Computed values

When a loss peak (mostly the antisymmetric deformation of CH3 bonded to Al) in the infrared difference spectrum (after less before, reacting groups only, field normal to the surface, 20 cm-1 line width) of the step AlMe2* → AlMe* + Me* (earlier: AlMe3 monomer dissociates at its bond to Me) on amorphous InGaZnO4 with no adsorbates (cell area 1.2 nm²) is calculated with r²SCAN+rVV10 (remark: not checked against measurements; one small patch, and a learned potential made the glass; the product may have lower forms), the IIR lost per cell (one line of equal height) is 2.0 km/mol.
We ran r²SCAN+rVV10 on a loss peak (mostly the O-H stretch of OH bonded to Si and Zr) in the infrared difference spectrum (after less before, reacting groups only, field normal to the surface, 20 cm-1 line width) of the step Zr-O-H* + Hf(NMe2)4 → Zr-O-Hf(NMe2)3* + HNMe2 (earlier: ZrCl4 binds at O-H and loses Cl as HCl, then H2O replaces the grafted group's Cl with OH, releasing HCl (three times)) on α-cristobalite SiO2(101) with 4.9 single silanols per nm² (1.6 nm² cell) (remark: not checked against measurements; the product may have lower forms) and found that its IIR lost per cell (one line of equal height) is 13 km/mol.